DFT results

When Sb2Se2Te [R-3m] (+3% biaxial strain in the (0001) plane) is calculated with PBE+D3 (remark: without LO-TO splitting), the highest-frequency Γ mode without LO–TO splitting is 176 cm^-1.
We ran r2SCAN on La5Sb3 [P6_3/mcm, #193] and found that its density of states within about 0.4 eV of the Fermi energy is 0.946 states/eV per atom.
We ran PBE on Na4SiGeO6 [Cm, #8] (pressure: 9 GPa) and found that its unit-cell edge length a is 6.013 Å, its cell length b is 10.50 Å, its unit-cell edge length c is 4.699 Å, its mass density is 3.231 g cm⁻³, its avg. NN distance r_NN is 1.849 Å and its distance from sodium to the closest atom in its first coordination shell is 2.192 Å.
We ran SevenNet-l3i5 (machine-learned potential) on LuGa2AlO6 [R3, #146] and found that its elastic modulus C44 is 70.54 GPa, its Poisson's ratio from the Hill-averaged bulk and shear moduli is 0.315, its polycrystalline longitudinal sound velocity is 6.354 km s⁻¹, its transverse acoustic velocity v_T in polycrystalline form is 3.303 km s⁻¹ and its Debye temperature (elastic) is 500.8 K.
When a freestanding sheet of BaBi2Te4 is calculated with PBEsol+SOC, the CBM effective mass is 0.16 mₑ.
When high tridymite (SiO2) is calculated with LAK (remark: doubtful), the harmonic mean of the directional hole effective masses is 1.540 mₑ.
When TaW2MoSe8 [P-6m2, #187] is calculated with SCAN, the density of states within about 0.4 eV of the Fermi energy is 0.194 states/eV per atom.
When bcc Sb is calculated with LDA (remark: doubtful: it includes the strain energy of another functional's geometry), the ΔE relative to I41/amd is 89.21 meV per atom.
We ran r2SCAN on AlB2N2P [P3m1, #156] and found that its calculated band gap is 0.30 eV.
When WRhCo2 [P4/mmm, #123] is calculated with r2SCAN, the net magnetization is 0.26 μB/atom.
When Cd3ZnTe2Se2 [Amm2, #38] is calculated with vdW-DF-cx, the atomic volume is 29.5 Å³/atom.
We ran PBE on Ba3TaTi2O9 [P4/mmm, #123] (uniaxial strain ∥ [110]: -3%) (remark: doubtful) and found that its density of states within about 0.4 eV of the Fermi energy is 0.193 states/eV per atom.